{"formula": "Ba3 Ge4 In4", "sg": "Immm", "xc": "r²SCAN", "nearest neighbours (Ge–Ge) [Å]": 2.60, "nearest neighbours (In–Ge) [Å]": 2.87, "nearest neighbours (Ba–Ge) [Å]": 3.38}
{"formula": "Ca4 Ga1 Ir1", "sg": "C2/c", "xc": "r²SCAN", "nearest neighbours (Ca–Ir) [Å]": 2.92, "nearest neighbours (Ca–Ga) [Å]": 3.19}
{"formula": "Ca2 Ga1 Pd4 Sb3", "sg": "P-4m2", "xc": "r²SCAN", "nearest neighbours (Pd–Sb) [Å]": 2.60, "nearest neighbours (Pd–Ga) [Å]": 2.62, "nearest neighbours (Ca–Sb) [Å]": 3.35}
{"formula": "Ge2 Ni1 Rh1", "sg": "Pmn21", "xc": "r²SCAN", "nearest neighbours (Rh–Ge) [Å]": 2.39, "nearest neighbours (Ni–Ge) [Å]": 2.41}
{"formula": "Tl2HgNpBr8", "sg": "P2/m", "xc": "r2SCAN+rVV10", "nearest neighbours (Hg–Br) [Å]": 2.47, "nearest neighbours (Np–Br) [Å]": 2.77, "nearest neighbours (Tl–Br) [Å]": 3.19}
{"formula": "B4 La1 Ni4", "sg": "P42/n", "xc": "r²SCAN", "nearest neighbours (B–B) [Å]": 1.76, "nearest neighbours (Ni–B) [Å]": 2.01, "nearest neighbours (La–B) [Å]": 2.88}
{"formula": "Cl2 Pu1", "sg": "P-3m1", "xc": "r2SCAN+rVV10", "nearest neighbours (Pu–Cl) [Å]": 2.81}
{"formula": "Ni2AlSi3", "sg": "C2221", "xc": "r²SCAN", "nearest neighbours (Ni–Al) [Å]": 2.37, "nearest neighbours (Ni–Si) [Å]": 2.37}
{"formula": "Cs1 Np1 O6 Pb1", "sg": "Imma", "xc": "r²SCAN", "nearest neighbours (Np–O) [Å]": 1.95, "nearest neighbours (Pb–O) [Å]": 2.08, "nearest neighbours (Cs–O) [Å]": 3.13}
{"formula": "SrLaI5", "sg": "P21/m", "xc": "r2SCAN+rVV10", "nearest neighbours (La–I) [Å]": 3.18, "nearest neighbours (Sr–I) [Å]": 3.27}
{"formula": "Cs3 F7 Np1", "sg": "Cm", "xc": "r2SCAN+U", "nearest neighbours (Np–F) [Å]": 2.21, "nearest neighbours (Cs–F) [Å]": 2.90}
{"formula": "Cr1 O11 P4", "sg": "P21/c", "xc": "r2SCAN+U", "nearest neighbours (P–O) [Å]": 1.45, "nearest neighbours (Cr–O) [Å]": 2.03}
{"formula": "SiCl4", "sg": "P21/c", "xc": "r2SCAN+rVV10", "nearest neighbours (Si–Cl) [Å]": 2.02}
{"formula": "half-Heusler VFeSb", "xc": "r²SCAN", "nearest neighbours (Fe–Sb) [Å]": 2.54, "nearest neighbours (V–Fe) [Å]": 2.54}
{"formula": "C3 Hf2 Zr2", "sg": "C2/m", "xc": "r²SCAN", "nearest neighbours (Hf–C) [Å]": 2.23, "nearest neighbours (Zr–C) [Å]": 2.30}
{"formula": "C4H12Br4Se2Te", "sg": "P21/c", "xc": "r2SCAN+rVV10", "nearest neighbours (C–H) [Å]": 1.09, "nearest neighbours (C–Se) [Å]": 1.95, "nearest neighbours (Te–Br) [Å]": 2.69}
{"formula": "Ca1 Ge1 P1 Ru2", "sg": "I4mm", "xc": "r²SCAN", "nearest neighbours (Ru–P) [Å]": 2.31, "nearest neighbours (Ru–Ge) [Å]": 2.44, "nearest neighbours (Ca–Ru) [Å]": 3.17}
{"formula": "Au1 Pd4 Sn1", "sg": "C2/m", "xc": "r²SCAN", "nearest neighbours (Pd–Pd) [Å]": 2.79, "nearest neighbours (Pd–Sn) [Å]": 2.79, "nearest neighbours (Pd–Au) [Å]": 2.82}
{"formula": "Sb1 Si2 Y5", "sg": "I4/mcm", "xc": "r²SCAN", "nearest neighbours (Y–Si) [Å]": 2.89, "nearest neighbours (Y–Sb) [Å]": 3.29}
{"formula": "Co1 Cu1 Sc2", "sg": "Fm-3m", "xc": "r²SCAN", "nearest neighbours (Sc–Co) [Å]": 2.77, "nearest neighbours (Sc–Cu) [Å]": 2.77}
{"formula": "La2CoGe3", "sg": "Fmmm", "xc": "r²SCAN", "nearest neighbours (Co–Ge) [Å]": 2.30, "nearest neighbours (La–Co) [Å]": 3.21, "nearest neighbours (La–Ge) [Å]": 3.23}
{"formula": "Nb1 Ru5 Ti6", "sg": "Immm", "xc": "r²SCAN", "nearest neighbours (Ti–Ru) [Å]": 2.63, "nearest neighbours (Ti–Nb) [Å]": 2.70}
{"formula": "Cl3 Cs1 K1 Li1", "sg": "Cmcm", "xc": "r2SCAN+rVV10", "nearest neighbours (Li–Cl) [Å]": 2.32, "nearest neighbours (K–Cl) [Å]": 3.00, "nearest neighbours (Cs–Cl) [Å]": 3.47}
{"formula": "C2H7N11", "sg": "P-1", "xc": "r2SCAN+rVV10", "nearest neighbours (H–N) [Å]": 1.01, "nearest neighbours (N–N) [Å]": 1.13, "nearest neighbours (C–N) [Å]": 1.32}